Computed values

crystal  symmetry  system  theory  remark  density of states within about 0.4 eV of the Fermi energy [states/eV per atom]
tetragonal Hf2TaNbC4  I4/mmm  C-site Cl (next to 4 Hf, 1 Nb and 1 Ta), 1/16 substitution  r2SCAN+SOC  -  0.266
hexagonal HfNi6Si4  P-6m2  -  r2SCAN  doubtful: the average over energy may be far from the value at the Fermi level itself, and can even change the other way  0.454